Compound & Symmetry & Method & Result \\
\hline
sodium strontium lead bromide Na₂SrPbBr₆ & R3 & r2SCAN+rVV10 shifted to the HSE06 gap & n⊥c (λ = 589 nm) 1.92; refractive index nc at 589 nm 1.89 \\
intermetallic Ag₄In₂Ga₅ & Immm & r²SCAN & real part of the dielectric function at 633 nm -30; imaginary dielectric function ε2(633 nm) 25 \\